DFT results

slab model of the orthorhombic Pca21 Hf$_{0.5}$Zr$_{0.5}$O$_{2}$ (100) surface (free-standing, 6 cation layers), polar axis c, Hf and Zr in alternate planes, 1×2 cell, bare, doped with 2 Gd for Hf and 1 O vacancy per 51 Å² cell, dopants in the second cation layer at the face with the lower vacuum level before doping by r2SCAN+rVV10 (remark: not checked against measurements; the doped film is only metastable) => dopant solution energy (bixbyite Gd$_{2}$O$_{3}$ consumed, monoclinic HfO$_{2}$ formed) 0.563 eV per Gd, change in vacuum level difference upon doping (initially higher-E$_{vac}$ face minus initially lower-E$_{vac}$ face) 0.39 eV
slab model of the orthorhombic Pca21 HfO$_{2}$ (100) surface (free-standing, 6 cation layers), gadolinium substituted for hafnium in the outermost cation layer, 2 Gd and 1 oxygen vacancy per 51 Å² (1×2) cell, bare surfaces, polar axis along c by one-shot HSE06 on r2SCAN+rVV10 orbitals and geometries (remark: not checked against measurements; the doped film is only metastable) => dopant solution energy (bixbyite Gd$_{2}$O$_{3}$ consumed, monoclinic HfO$_{2}$ formed) 0.101 eV per Gd